First-principles data

hydroxylated m-ZrO2(001) (7.5 bridging OH/nm²) after adsorption of 1.9 HCl/nm², 1.07 nm² supercell
functional: r²SCAN+rVV10
E_VBM − E_vac for the upper half of the slab: -7.28 eV
LUMO level of the upper half of the slab relative to vacuum: -3.30 eV

β-Si3N4(10-10) after N → 3 Br substitution at 2.3 sites/nm² on the clean surface, 1.32 nm² supercell
functional: r²SCAN+rVV10
remark: a rebuilt layer, which a real surface needn't reach
E_VBM − E_vac for the upper half of the slab: -5.45 eV
LUMO level of the upper half of the slab relative to vacuum: -2.43 eV

S adsorbed on clean Si(100)-p(2×2) with tilted dimers, 10.2 atoms/nm², 1.18 nm² supercell
functional: HSE06//r²SCAN+rVV10
remark: a rebuilt layer, which a real surface needn't reach; r2SCAN+rVV10 missed its lab check on level shifts
E_VBM − E_vac for the upper half of the slab: -6.22 eV
LUMO level of the upper half of the slab relative to vacuum: -4.66 eV

HF-covered hexagonal La2O3(0001) (0.8 HF per nm², starting from the bare surface), 1.20 nm² supercell
functional: r²SCAN+rVV10
remark: a rebuilt layer, which a real surface needn't reach
E_VBM − E_vac for the upper half of the slab: -5.61 eV
LUMO level of the upper half of the slab relative to vacuum: -1.36 eV

initially bare wurtzite ZnO(10-10) after replacing 1.5 O per nm² by 2 Cl apiece, 1.34 nm² supercell
functional: r²SCAN+rVV10
E_VBM − E_vac for the upper half of the slab: -6.64 eV
LUMO level of the upper half of the slab relative to vacuum: -5.15 eV

fluorinated anatase TiO2(101), with 5.2 terminal F and 5.2 bridging F per nm², after replacing 2.6 O per nm² by 2 F each, 1.16 nm² cell
functional: r²SCAN+rVV10
remark: a rebuilt layer, which a real surface needn't reach
E_VBM − E_vac for the upper half of the slab: -9.56 eV
LUMO level of the upper half of the slab relative to vacuum: -6.73 eV

H-covered GaAs(110) at a coverage of 8.9 H atoms/nm², starting from the clean surface, 1.35 nm² supercell
functional: r²SCAN+rVV10
remark: this method missed its lab check on level shifts
E_VBM − E_vac for the upper half of the slab: -4.98 eV
LUMO level of the upper half of the slab relative to vacuum: -3.26 eV

initially clean α-MoO3(010) surface after adsorption of 10.8 HF molecules per nm², 1.29 nm² supercell
functional: HSE06//r²SCAN+rVV10
remark: a rebuilt layer, which a real surface needn't reach; the slab may be too thin
E_VBM − E_vac for the upper half of the slab: -9.15 eV
LUMO level of the upper half of the slab relative to vacuum: -5.51 eV